DFT results

Task: estimate the ωB97X-D3(BJ) result for gaseous PtCl3⁻ (singlet, anion of: platinum trichloride).
Answer: shortest center-to-ligand Pt-Cl distance 2.220 Å, longest Pt–Cl distance from the central atom to a ligand 2.286 Å, narrowest Cl–Pt–Cl angle 96 degrees and max. bond angle Cl-Pt-Cl 168 degrees

Task: estimate the DD-PBE0 on HSE06 geometries result for interstitial oxygen (O$_{\mathrm{i}}$) in α-quartz SiO$_2$ (charge +1, spin 1/2, about C1 symmetry, nucleus: Si with 4 O at 1.60 to 1.63 Å, 4.03 Å from the atom with the most spin) (remark: the isotropic part lacks core polarization).
Answer: ²⁹Si Fermi contact term 0.77 MHz and anisotropic ²⁹Si hyperfine constant b (A∥ = a + 2b) -0.20 MHz

Q: What does rev-vdW-DF2//r2SCAN+rVV10 give for the reaction Zr* + 4 F* + Ga(NMe2)3(g) → Zr vacancy + ZrF3(NMe2)(g) + GaF(NMe2)2(g) at a top Zr atom (originally bonded to 6 F) on β-ZrF$_4$ ($\bar{1}$11) facet (1.80 nm^2 surface supercell) (remark: r2SCAN+rVV10 missed its lab check on which materials etch)?
A: The overall energy of reaction per atom etched is 2.42 eV.

Task: estimate the r2SCAN+rVV10 on rescaled rev-vdW-DF2 geometries result for zinc incorporated at one Al lattice site 1.1 Å beneath the Al$_3$Ta(110) surface (Al-terminated) (remark: the same calculation in rev-vdW-DF2 missed its lab check on pure metals).
Answer: E$_{sub}$ (Zn replacing Al, solid Zn and Al as references) 0.53 eV and E$_{seg}$ (vs. equivalent site 4.0 Å deep, negative when this site is preferred) 0.16 eV

Q: What does scalar-relativistic LDA give for a free pair of neutral neon and bromine atoms (lowest electronic state found, relative to the separated-atom limit) (remark: not checked against measurements)?
A: The interaction potential at an internuclear distance of 0.45 Å is 966.7 eV, the interaction potential at an internuclear distance of 0.5 Å is 719.2 eV, the interaction potential at an internuclear distance of 0.6 Å is 420.8 eV, the interaction potential at an internuclear distance of 0.7 Å is 249.1 eV, the interaction potential at an internuclear distance of 0.8 Å is 146.9 eV and the interaction potential at an internuclear distance of 0.9 Å is 88.22 eV.

Q: What does DD-r2SCAN give for a vacant nitrogen site complexed with gallium-site calcium (Va$_{\mathrm{N}}$–Ca$_{\mathrm{Ga}}$) in GaN (N↑ − N↓ equivalent to 0 μB at q = +2 and 1 μB at q = +1) (remark: from an extrapolated curve; such barriers missed their lab check, and real ones can be far lower)?
A: The classical activation energy for electron capture at charge +2, from the CC diagram is 0.85 eV.

Task: estimate the PBE0-D3(BJ) result for the gas-phase reaction GaCl2(NHiPr) → GaHCl2 + HN=CMe2 (remark: not checked against measurements).
Answer: enthalpy change of the reaction at 298 K 120.8 kJ mol⁻¹ and reaction entropy at 298 K and 1 bar 171 J/(mol K)

Task: estimate the scalar-relativistic r2SCAN result for an isolated pair of neutral Cr and Ta atoms (lowest electronic state found, positive if the Ta end is positive).
Answer: permanent dipole moment (PDM) at R = 0.3 Å -0.24 D, permanent dipole moment (PDM) at R = 0.35 Å 0.76 D, permanent dipole moment (PDM) at R = 0.4 Å 0.62 D, permanent dipole moment (PDM) at R = 0.45 Å -2.32 D, permanent dipole moment (PDM) at R = 0.5 Å 1.10 D and permanent dipole moment (PDM) at R = 0.6 Å 2.82 D

Task: estimate the r2SCAN+rVV10 result for the reaction N-BCl2* + N2H4 → N-BCl(NHNH2)* + HCl (co-reactant's ligand exchange; following N-H* + BCl3 → N-BCl2* + HCl; the grafted B is bonded to one NH of the surface) on β-Si$_3$N$_4$(0001) bearing 6.0 NH$_2$ groups and 6.0 NH groups per nm² (periodic surface cell, 1.50 nm²) (remark: not checked against measurements).
Answer: adsorption energy before reaction (negative if bound) -1.17 eV, overall reaction energy, from separated reactants to separated products -0.30 eV, energy of reaction from isolated reactants to adsorbed products, before any product desorbs -0.71 eV and E$_{des}$ of the gaseous product 0.41 eV

Task: estimate the B2GP-PLYP-D3(BJ)//ωB97X-D3(BJ) result for the gas-phase dissociative ionization e⁻ + GeH3(iPr) → GeH2(iPr)⁺ + H + 2 e⁻ (remark: not checked against measurements).
Answer: 0 K thermochemical threshold energy 10.57 eV

Task: estimate the r²SCAN result for an O atom (bonded to 1 In and 3 Ga; 2.71 Å from the defect) at an O vacancy holding one H (charge +1; as H on metal; the missing O was bonded to 1 In and 3 Ga; nearest metals Ga at 2.1 Å, Ga at 2.1 Å, In at 2.2 Å, Ga at 2.4 Å and Ga at 3.2 Å) in a-In-Ga-O (cation ratio In:Ga = 1:2) (remark: not checked against measurements; a learned potential made the glass; without the cell's charged background, about 0.2 eV higher per unit of positive charge; with the core hole its sign may differ).
Answer: initial-state O 1s core-level shift (CLS) from the mean O binding energy in the defect-free film 0.09 eV and initial-state oxygen 1s core-electron binding energy minus that of the same atom without the defect 0.17 eV

Q: What does transition-state theory on ωB97M-V//r2SCAN+rVV10 (no better than guessing on published processes) give for the initial uptake of trichloro(cyclopentadienyl)hafnium with no inhibitor on model W native-oxide surface (amorphous WO$_3$, 4.1 OH sites/nm²) with respect to amorphous SiO$_2$ (4.1 OH sites/nm²) (precursor gas at 10 Pa) (remark: r2SCAN+rVV10 missed its lab check on sticking probabilities; first steps on ideal surfaces, not a film's selectivity; one patch of a glass that a learned potential made; the slab has a lower form; this approach missed its lab check on selectivity; uptake on SiO2 may be too low)?
A: The log10(rate on oxidised W / rate on SiO$_2$) at 150 °C is 1.6, the log10(rate on oxidised W / rate on SiO$_2$) at 250 °C is 1.4 and the log10(rate on oxidised W / rate on SiO$_2$) at 350 °C is 1.1.

Task: estimate the transition-state theory on rev-vdW-DF2//r2SCAN+rVV10 result for tetrakis(dimethylamido)molybdenum adsorbed on a full inhibitor layer of (dimethylamino)trimethylsilane (bound by SiMe3(NMe2) → SiC5H14N* + ½ H2; 2.0 per nm²) on pristine W(110) (1.48 nm² periodic slab, gas held at 10 Pa) (remark: not checked against measurements; with estimated vibrations).
Answer: common logarithm of the fraction of sites occupied by the intact molecule at equilibrium at 250 °C, disregarding reactions -10.5

Q: What does LAK + Boltzmann transport with a constant mean free path give for BaSn in Cmcm, no. 63 (r2SCAN-relaxed structure, c < a < b) (remark: the same calculation in r2SCAN missed its lab check; the mean Hall coefficient's sign depends on the scattering that is assumed; so anisotropic that a polycrystal's value can lie far from the mean)?
A: The ordinary R$_H$ at 295 K (H ∥ a, low-field limit, negative if electron-like) is -66.2 ×10⁻¹⁰ m³/C, the ordinary R$_H$ (B ∥ b, B → 0, 295 K) is 68.3 ×10⁻¹⁰ m³/C, the ordinary weak-field Hall coefficient at 295 K with the field along the c axis (negative for electron-like carriers) is -59.3 ×10⁻¹⁰ m³/C and the orientation-averaged normal Hall coefficient at 295 K (low field, negative for n-type conduction) is -19.1 ×10⁻¹⁰ m³/C.

Q: What does scalar-relativistic r2SCAN give for a free pair of neutral neon and calcium atoms (lab energies for Ca on stationary Ne, classical scattering off the repulsive wall of the lowest electronic state found) (remark: not checked against measurements)?
A: The nuclear contribution to the stopping cross section at 299 eV is 348 eV Å², the nuclear contribution to the stopping cross section at 896 eV is 552 eV Å², the nuclear contribution to the stopping cross section at 2986 eV is 866 eV Å² and the nuclear contribution to the stopping cross section at 8958 eV is 1060 eV Å².

Task: estimate the PBEsol result for a coherent rutile TiO$_2$/GeO$_2$ multilayer with periodic (001) stacking (period of 7 + 1 cation planes, zero-stress cell, C2/m symmetry, axes of the ideal rutile cell with a ≤ b, single domain, constant strain, T = 0 K) (remark: the same calculation in r2SCAN+rVV10 missed its lab check; undoped rutile TiO2 comes out much too soft).
Answer: secant permittivity along the layer normal between ±1 MV/cm 176, electric-field-induced polarisation along the stacking direction at 1 MV/cm 15.50 μC cm⁻² and energy stored per unit volume at 1 MV/cm along the layer normal 7.03 J/cm³